First-principles data

At the ωB97M-V//ωB97X-D3(BJ) level, gaseous GeF2Cl (name: chlorodifluorogermyl radical) (remark: not checked against measurements) shows a vertical ionization energy of 10.69 eV, an adiabatic ionization energy of 9.41 eV, a vertical electron affinity of 2.94 eV, an adiabatic electron affinity of 3.85 eV and an anion vertical detachment energy of 4.47 eV.
According to ωB97M-V//ωB97X-D3(BJ), gaseous TeCl(NEtMe) (name: chloro(ethylmethylamido)tellurium) (remark: not checked against measurements) has a vertical ionization energy of 8.26 eV, a vertical electron affinity of 0.18 eV and an adiabatic electron affinity of 1.50 eV.